DFT results

According to rev-vdW-DF2//r2SCAN+rVV10, the reaction SiF4(g) → SiF3* + F* (dissociative adsorption; SiF3 goes to the Si atom and F to the C atom) at an atom of a step's edge and the lower terrace's nearest (bare Si and bare C) on 4H-SiC(000-1) with bilayer-height steps and H termination away from the reaction site (2.62 nm² supercell) (remark: r2SCAN+rVV10 missed its lab check on barriers; a barrierless path may exist; a lower path may exist) has an activation barrier (from the adsorbed state) of 0.77 eV, a transition-state energy (relative to the separated reactants) of 0.50 eV, a reverse barrier of 1.25 eV and an overall barrier (largest rise from any state to a later one) of 0.77 eV.